Computed values

Sb solute at the Σ19 (116)/[1-10] symmetrical tilt grain boundary of bcc Mo, substituted for Mo where the boundary is most open, one solute atom per 0.61 nm² of grain boundary | r2SCAN (remark: this method missed its lab check) | segregation energy from a substitutional site in bulk Mo (negative if bound) -1.17 eV